According to PET-OMAD-S+D3(BJ) (machine-learned potential), BaMgPH (P6$_{3}$mc) ((0001) in-plane biaxial strain of -1%) has a volume of 21.2 Å³ per atom.

At the vdW-DF3-opt1 level, Cd5SnS4Te2 (P3m1) shows a volume of 29.1 Å³ per atom.

According to HSEsol, Ta$_{2}$Nb$_{4}$MoW$_{5}$ (Cm) has a volume of 16.3 Å³ per atom.

At the DFT-PBEsol level, Ta2Sn (I4/mmm) shows a volume of 18.7 Å³ per atom.

At the DFT (LDA) level, MgIrP (P$\bar{6}$m2) shows a volume of 16.1 Å³ per atom.

At the r2SCAN+D3(BJ) level, rhodium bromide (RhBr$_{3}$) (C2/m) (at a pressure of 1 GPa) shows a volume of 25.0 Å³ per atom.

At the PET-MAD-S 1.6 (machine-learned potential) level, Au$_{2}$HgGeTe$_{4}$ (I$\bar{4}$2m) shows a volume of 31.7 Å³ per atom.

At the MACE-MPA-0 (machine-learned potential) level, Cd$_{4}$Zn$_{3}$S$_{6}$Se (R3m) (at a pressure of 2 GPa) shows a volume of 23.3 Å³ per atom.

At the PET-OMAD-S (machine-learned potential) level, ordered Hf$_{0.5}$Ti$_{2.5}$In (Cmmm) shows a volume of 18.1 Å³ per atom.

At the PET-OMat-S (machine-learned potential) level, Ti2InC (R3m) shows a volume of 15.2 Å³ per atom.

At the DFT-PBEsol level, MgNi (P4/mmm) shows a volume of 13.6 Å³ per atom.

According to PET-OMAD-S (machine-learned potential), PdSnS$_{2}$ (R$\bar{3}$m) has a volume of 18.3 Å³ per atom.